First-principles data

* monoclinic NiBi2 [No. 12], r2SCAN-relaxed structure, b < c < a: PBEsol + Boltzmann transport with a constant mean free path (remark: the same calculation in r2SCAN missed its lab check; the mean Hall coefficient's sign depends on the scattering that is assumed) Hall carrier concentration nH at 295 K (from the magnitude of the mean RH) 3.83 ×10²² cm⁻³, Hall mobility per nm of mean free path at 295 K 0.947 cm² V⁻¹ s⁻¹
* pararammelsbergite (nickel diarsenide), r2SCAN-optimized geometry with lattice parameters a < b < c: r²SCAN + Boltzmann transport with a constant mean free path (remark: this method missed its lab check; the bands' parts of the mean Hall coefficient nearly cancel, so unequal scattering could change even its sign) Hall carrier concentration nH at 295 K (from the magnitude of the mean RH) 1.70 ×10²² cm⁻³, Hall mobility per nm of mean free path at 295 K 0.664 cm² V⁻¹ s⁻¹
* cubic GaNb4S8 [No. 216], r2SCAN-optimized geometry: HSE06 + Boltzmann transport with a constant mean free path (remark: the same calculation in r2SCAN missed its lab check) Hall carrier concentration nH at 295 K (from the magnitude of the mean RH) 0.663 ×10²² cm⁻³, Hall mobility per nm of mean free path at 295 K 2.18 cm² V⁻¹ s⁻¹
* cubic Li2AuGa [No. 216], r2SCAN-optimized geometry: LAK + Boltzmann transport with a constant mean free path (remark: the same calculation in r2SCAN missed its lab check) Hall carrier concentration nH at 295 K (from the magnitude of the mean RH) 11.3 ×10²² cm⁻³, Hall mobility per nm of mean free path at 295 K 0.619 cm² V⁻¹ s⁻¹